First-principles data

We ran r2SCAN meta-GGA on Pb$_4$GeSe$_3$Te$_2$ (R-3m) (constrained to the Pb$_4$SnSe$_3$Te$_2$ lattice) and found that its mean electron mass is 0.18 m_e. We ran r2SCAN meta-GGA on Pd$_4$SiGe$_3$ (Pmm2) and found that its density is 7.004 g/cm³, its mean distance to the nearest neighbour is 2.445 Å, its lattice constant a is 2.847 Å, its lattice constant b is 3.893 Å, its lattice constant c is 14.37 Å and its mean distance from the Pd site to its 4 nearest neighbours is 2.542 Å.